[r2SCAN+rVV10//rev-vdW-DF2] cyclo[CH(O)CH₂CH₂CHCHCH]* → cyclo[CH(O)CH₂CHCHCHCH]* + H* on Ru(101̄5) (remark: the same calculation in rev-vdW-DF2 missed its lab check): forward barrier Ea,fwd, referenced to the adsorbed reactant = 0.22 eV
[ωB97M-V//ωB97X-D3(BJ)] gaseous Hf(OiPr), name: isopropoxohafnium (remark: not checked against measurements; spin-contaminated): VIE = 6.14 eV
[rev-vdW-DF2] the reaction chd* → cyclo[CH2CHCHCHCHCH]* + H* on Si-terminated tetragonal MoSi2(112), chd: 1,3-cyclohexadiene (remark: this method missed its lab check): forward barrier Ea,fwd, referenced to the adsorbed reactant = 1.44 eV, ETS relative to the gas-phase reactant = -0.56 eV
[r2SCAN] amorphous InGaZnO4, Zn atom (neighbours O at 1.97, 2.00 and 2.01 Å; H at 1.72 Å; nearest metal Zn at 2.77 Å; 1.72 Å from the defect) at interstitial H (charge -1; as H on metal; nearest metals Zn at 1.7 Å, Zn at 1.8 Å, Ga at 3.0 Å, Ga at 3.0 Å and Zn at 3.2 Å) (remark: not checked against measurements; a learned potential made the glass; usually not the lowest form at this charge; without the cell's charged background, about 0.2 eV higher per unit of positive charge; with the core hole its sign may differ): initial-state Zn 1s core-level binding energy shift relative to the Zn average in the defect-free film = 0.24 eV, initial-state contribution to the Zn 1s binding energy shift, referenced to the same atom with no defect present = 0.20 eV